Computed values

When EtCOOH adsorbed on dried amorphous SiO2, with strained, exposed Si and 1.4 free OH per nm² (coverage 0.69 × 10¹⁴ cm⁻², molecular state) is calculated with rev-vdW-DF2//r2SCAN+rVV10 (remark: the same calculation in r2SCAN+rVV10 missed its lab check; one small patch, and a learned potential made the glass; the surface is metastable, as it has a lower form; at best metastable, as a reacted form is lower in r2SCAN+rVV10), the adsorption energy E_ads (negative = exothermic) is -1.51 eV.
When N adsorption on bare α-Al₂O₃(0001) (adsorbate loading of 0.73 per nm²) is calculated with RPBE-D3//r2SCAN+rVV10 (remark: not checked against measurements), the adsorption energy E_ads (negative = exothermic) is -1.19 eV and the adsorption energy referenced to half a gas-phase N₂ molecule is 3.86 eV.
We ran RPBE-D3//r2SCAN+rVV10 on atomic Cl adsorbed on fluorinated monoclinic ZrO2(001), with 7.5 bridging F per nm² (adsorbate loading of 0.93 per nm²) (remark: not checked against measurements) and found that its adsorption energy E_ads (negative = exothermic) is -0.86 eV and its adsorption energy referenced to half a gas-phase Cl₂ molecule is 0.43 eV.
When NH₂ on an amorphous HfO₂ film surface with [OH] = 6.7 nm⁻² (coverage 0.84 × 10¹⁴ cm⁻², molecular state) is calculated with RPBE-D3//r2SCAN+rVV10 (remark: not checked against measurements; one small patch, and a learned potential made the glass; at best metastable, as a reacted form is lower in r2SCAN+rVV10), the adsorption energy E_ads (negative = exothermic) is -0.85 eV.
When aniline adsorbed on Si(110), with one H on each top Si atom (coverage 0.80 × 10¹⁴ cm⁻², molecular state) is calculated with HSE06-D3//r2SCAN+rVV10 (remark: not checked against measurements), the adsorption energy E_ads (negative = exothermic) is -0.57 eV.
We ran r2SCAN+rVV10 on Cr(CO)₆/Mo(110), clean surface (coverage 0.89 × 10¹⁴ cm⁻², molecular state) (remark: this method missed its lab check) and found that its adsorption energy E_ads (negative = exothermic) is -4.93 eV.
We ran RPBE on O atom adsorbed on the clean Ru(0001) surface (adsorbate loading of 0.99 per nm²) (remark: the same calculation in r2SCAN+rVV10 missed its lab check) and found that its adsorption energy E_ads (negative = exothermic) is -5.50 eV and its adsorption energy referenced to half a gas-phase O₂ molecule is -2.60 eV.
When CH₃* on Al/Co-terminated CoAl(110) is calculated with r2SCAN+rVV10//rev-vdW-DF2 (remark: the same calculation in rev-vdW-DF2 missed its lab check; the slab's lower magnetic state isn't used), the E_ads (negative if bound) is -2.32 eV and the formation energy w.r.t. CH₄(g) + H₂(g) is 0.03 eV.
We ran optB88-vdW//rev-vdW-DF2 on TiBr₄* on N/Ti-terminated TiN(100) (remark: the same calculation in rev-vdW-DF2 missed its lab check) and found that its E_ads (negative if bound) is -3.94 eV and its energy of formation from Ti(s), HBr(g) and H₂(g) is -9.10 eV.
When acetylacetone (enol) adsorbed on β-Si3N4(0001) with 6.0 OH and 6.0 NH per nm² (coverage 0.67 × 10¹⁴ cm⁻², molecular state) is calculated with HSE06-D3//r2SCAN+rVV10 (remark: not checked against measurements; the surface is metastable, as it has a lower form), the adsorption energy E_ads (negative = exothermic) is -0.79 eV.
When Ti(NMe2)4 adsorbed on bare Co(0001) (coverage 0.68 × 10¹⁴ cm⁻², molecular state) is calculated with rev-vdW-DF2 (remark: the same calculation in r2SCAN+rVV10 missed its lab check), the adsorption energy E_ads (negative = exothermic) is -1.95 eV.